First-principles data

Formula; Case; Functional; Remark; Reaction energy per molecule (from the uncoated surface and the gas, negative if favourable) [eV]
pristine (111) facet of Al; ordered monolayer of the phosphonic acid C6H7O3P (R-PO(OH)2 → RPO3H* + ½ H2, R = phenyl), 3.63 molecules per nm², 1 per cell; r²SCAN+rVV10 on rev-vdW-DF2 geometries; "not checked against measurements; a thicker slab binds a little more weakly"; -2.85